Computed values

BaAg2GeTeS3 (P1); r2SCAN+SOC; VB spin splitting 2 meV; spin-splitting parameter α of the valence band 0.09 eV Å; CB spin splitting 3 meV; k-linear conduction-band spin-splitting coefficient 0.13 eV Å
LuO(OH) (P21/m); r2SCAN+SOC; VB spin splitting 0.00 meV; spin-splitting parameter α of the valence band 0.00 eV Å; CB spin splitting 0.00 meV; k-linear conduction-band spin-splitting coefficient 0.00 eV Å
BaSrMg2F8 (I-4); r2SCAN+SOC; VB spin splitting 51 meV; CB spin splitting 0.00 meV
CaAg2TiS4 (I-42m); r2SCAN+SOC; VB spin splitting 15 meV; spin-splitting parameter α of the valence band 0.26 eV Å; CB spin splitting 0.00 meV
K2ZnSn (Cmcm); r2SCAN+SOC; VB spin splitting 0.00 meV; spin-splitting parameter α of the valence band 0.00 eV Å; CB spin splitting 0.00 meV; k-linear conduction-band spin-splitting coefficient 0.00 eV Å
C9H17NO2 (P-1); r2SCAN+SOC; VB spin splitting 0.00 meV; spin-splitting parameter α of the valence band 0.00 eV Å; CB spin splitting 0.00 meV; k-linear conduction-band spin-splitting coefficient 0.00 eV Å
NaScCr2O8·2H2O (C2/c); r2SCAN+SOC; VB spin splitting 0.00 meV; spin-splitting parameter α of the valence band 0.00 eV Å; CB spin splitting 0.00 meV; k-linear conduction-band spin-splitting coefficient 0.00 eV Å
Cs2LiVS4 (Fddd); r2SCAN+SOC; VB spin splitting 0.00 meV; spin-splitting parameter α of the valence band 0.00 eV Å; CB spin splitting 0.00 meV; k-linear conduction-band spin-splitting coefficient 0.00 eV Å
NaLiY2F8 (Cmcm); r2SCAN+SOC; VB spin splitting 0.00 meV; spin-splitting parameter α of the valence band 0.00 eV Å; CB spin splitting 0.00 meV; k-linear conduction-band spin-splitting coefficient 0.00 eV Å
anorpiment (As2S3); r2SCAN+SOC; VB spin splitting 0.00 meV; spin-splitting parameter α of the valence band 0.00 eV Å; CB spin splitting 0.00 meV; k-linear conduction-band spin-splitting coefficient 0.00 eV Å
NaB13C2 (Imma); r2SCAN+SOC; VB spin splitting 0.00 meV; spin-splitting parameter α of the valence band 0.00 eV Å; CB spin splitting 0.00 meV; k-linear conduction-band spin-splitting coefficient 0.00 eV Å
slawsonite (SrAl2Si2O8); r2SCAN+SOC; VB spin splitting 0.00 meV; spin-splitting parameter α of the valence band 0.00 eV Å; CB spin splitting 0.00 meV; k-linear conduction-band spin-splitting coefficient 0.00 eV Å